Calculated properties

At the the study of adsorption in HSE06+D4 (starting from r2SCAN's structures) level, the (110) surface of AlSb (F-43m) shows an energy change on carbon adsorption using the HSE06 hybrid functional with Grimme's D4 dispersion of 4.13 eV. According to the study of adsorption in HSE06+D4 (starting from r2SCAN's structures), the (0001) surface of Ni2As (P-62m) has an energy change on carbon adsorption using the HSE06 hybrid functional with Grimme's D4 dispersion of 3.155 eV.